compound	system	method	remark	result
surface-hydroxylated m-HfO2(-111) (2.3 OH_t and 2.3 OH_br per nm²)	O atom (bonded to C, and to 2 Hf of the surface) of intact adsorbed Cr(CO)6, adsorbate coverage of 0.76 per nm²	r²SCAN on r²SCAN+rVV10 geometries	a bond of the surface opens; less sure, as electrons probably drifted into a level that the hole pulls down	Bader charge on core-ionised O, counting the hole's positive charge -0.78 e; extra electrons in the adsorbate's Bader volumes with the core hole relative to the ground state (overestimate of charge transfer) 0.28
bare monoclinic ZrO2(-111)	surface O atom (bonded to H and 2 Zr; 0.1 Å above the adsorbate-free surface's top heavy atom) beside reacted EtCOOH (split into C3H5O2 (on Zr) and H (on O)), coverage 0.75 per nm²	r²SCAN on r²SCAN+rVV10 geometries	other products may be lower	Bader atomic charge q(O) in the electronic ground state -1.32 e; Bader charge on core-ionised O, counting the hole's positive charge -0.80 e